Calculated properties

InPtSr(001) surface (space group P213), slab thickness = 14.0 Å | HISS | density of states within about 0.2 eV of the Fermi level 0.406 states/eV per atom
TiMg2SiN4 (space group Pmn21), neutral Cu interstitial defect (Cu_i), vs. pure elements, 32 atoms/cell | AM05 (remark: doubtful: it includes the strain energy of another functional's geometry) | defect formation energy 4.31 eV
YNi5B2 (space group Immm), neutral B vacancy, 32-atom cell, from the pure elements | MACE-MPA-0 (machine-learned potential) | defect formation energy 1.62 eV
ZrZn (space group Pm-3m), Ga substituting for Zn, 1 in 16 | SG4 (remark: doubtful: it includes the strain energy of another functional's geometry) | substitution energy -0.56 eV
AlIn4Mg3Ba2 (space group C222), Sn-for-Mg substitution (SnMg) (4-fold site), on 1 of 9 sublattice sites | r2SCAN+rVV10 | density of states within about 0.4 eV of the Fermi level 0.390 states/eV per atom
Ga2GeS(110) surface (space group I-42d), slab thickness = 4.0 Å | MACE-MPA-0+D3(BJ) (machine-learned potential) | surface energy 0.65 J/m2
W5Mo5Ge6 (space group P1), neutral Ge vacancy (next to 5 Mo and 5 W), 32-atom cell, from the pure elements | r2SCAN+SOC (remark: doubtful: it includes the strain energy of another functional's geometry) | defect formation energy 1.79 eV
HfGeSi2O8 (space group Immm), neutral Si vacancy defect (VSi), 48-atom supercell | DD-RSH-CAM | calculated gap between filled and empty levels 1.897 eV | largest spin moment on one atom 0.755 μB
ordered Hf0.25Zr0.75S2 (space group R-3m) | DFT (LDA) | lowest optical phonon at the zone centre (negative if imaginary) 49.89 cm⁻¹
Al5Rh2 (space group P63/mmc) | SevenNet-0 (machine-learned potential) | energy of formation -0.76 eV/atom
SnRh6Sb (space group Fm-3m), neutral Sn vacancy defect (VSn), 32-atom supercell | optB88-vdW | density of states within about 0.4 eV of the Fermi level 1.078 states/eV per atom
SnGeSi7C3 (space group Cm) | PET-OMat-S (machine-learned potential) | volume 15.9 Å³/atom